Computed values

PtTiGeSi [Pmn2₁] by MACE-MPA-0 (machine-learned potential) => G_VRH 49.68 GPa, Young's modulus (Voigt–Reuss–Hill average) 132.8 GPa, ν_VRH 0.336, aggregate compressional wave velocity V_P 4.786 km s⁻¹, S-wave velocity of the polycrystalline material 2.377 km s⁻¹, elastic Debye temperature θ_D 313.7 K
BaNb₂F₆ [P3̄1m] by GGA-PBEsol => G_VRH 40.74 GPa, Young's modulus (Voigt–Reuss–Hill average) 106.8 GPa, elastic constant C11 148.6 GPa, elastic constant C12 69.41 GPa, elastic constant C13 58.29 GPa, elastic constant C33 179.5 GPa
ordered Sn₂PbSe₀.₅Te₂.₅ [P3m1] by GGA-PBEsol => G_VRH 29.40 GPa, Young's modulus (Voigt–Reuss–Hill average) 73.11 GPa, elastic constant C11 85.08 GPa, elastic constant C12 20.70 GPa, elastic constant C13 36.65 GPa, elastic constant C33 68.73 GPa
FrTl₂NbSeS₃ [Cm] by PET-MAD-S 1.6 (machine-learned potential) => G_VRH 6.29 GPa, Young's modulus (Voigt–Reuss–Hill average) 16.18 GPa, Γ-point frequency of the computational cell's topmost phonon branch 423.4 cm-1, enthalpy of mixing ΔH_mix from the I4̄2m end members FrTl₂NbS₄ and FrTl₂NbSe₄ -13.98 meV atom⁻¹, ν_VRH 0.287, aggregate compressional wave velocity V_P 1.958 km s⁻¹
ZnSc2O [R3m] by MACE-MPA-0 (machine-learned potential) => G_VRH 57.83 GPa, Young's modulus (Voigt–Reuss–Hill average) 148.2 GPa, elastic constant C11 215.9 GPa, elastic constant C12 91.45 GPa, elastic constant C13 52.73 GPa, elastic constant C33 195.6 GPa
ZrTiNSe [P6̄m2] by MACE-MPA-0 (machine-learned potential) => G_VRH 70.69 GPa, Young's modulus (Voigt–Reuss–Hill average) 182.0 GPa, elastic constant C11 222.3 GPa, elastic constant C12 94.52 GPa, elastic constant C13 102.0 GPa, elastic constant C33 243.9 GPa
Sr2YAuO6 [Fm-3m] by MACE-MPA-0 (machine-learned potential) => G_VRH 52.29 GPa, Young's modulus (Voigt–Reuss–Hill average) 138.7 GPa, elastic constant C11 272.9 GPa, elastic constant C12 63.54 GPa, elastic constant C44 31.55 GPa, ν_VRH 0.327
LiMgP [R-3m] by PET-OMAD-S+D3(BJ) (machine-learned potential) => G_VRH 41.02 GPa, Young's modulus (Voigt–Reuss–Hill average) 99.50 GPa, elastic constant C11 120.3 GPa, elastic constant C12 35.75 GPa, elastic constant C13 25.44 GPa, elastic constant C33 107.7 GPa